Computed values

r2SCAN with independent particles and HSE06's gap, at 589 nm gives cubic AsB (gap: HSE06, wavelength: 589, thickness: 500) a refractive index at 589 nm (for photon energies below the direct gap) of 3.06 and a birefringence at 589 nm (if below the direct band gap) of 0.000.